Calculated properties

BaYCuSe3 (Cmcm); r²SCAN+rVV10; density: 5.71 g/cm3; E_compound − E_competing phases: -60 meV atom⁻¹; cohesive energy: 4.98 eV per atom